{"formula": "MgTlAlSeTe3", "sg": "P1, No. 1", "xc": "HSE06", "calculated Eg^dir [eV]": 1.531}
{"formula": "Ba2Cr2OSe2F2", "sg": "I4/mmm, No. 139", "xc": "PBEsol", "remark": "not the ground state", "transverse elastic wave velocity in the polycrystal [km/s]": 2.356, "elastic-constant Debye temperature TD [K]": 295.8}